Calculated properties

With r2SCAN+rVV10, we obtain for the reaction Ge-Se + H2O → Ge-OH + H-Se of one molecule with one Ge-Se bond in GeSe2 (amorphous) (at one 2.4 Å bond picked for a low product, with the attacked Ge bonded to 4 Se, and the leaving Se to 1 Se and 1 Ge at an angle of 108° to the bond, in the product) (remark: a learned potential made the glass) a Bader atomic charge Q of the attacked germanium centre of 1.36 e, an atoms-in-molecules (AIM) net charge of the leaving selenium of 0.07 e, a Bader charge on the O atom of the molecule of -1.24 e and a net Bader charge on the transferring H of 0.00 e.